{"formula": "ZnCo2Fe", "sg": "Fm-3m", "xc": "hybrid DFT (HSE06)", "ΔHf [eV atom⁻¹]": -0.15}
{"formula": "Rb2TeBr2Cl2I2", "sg": "C2/m", "xc": "TASK", "calculated energy gap [eV]": 2.64}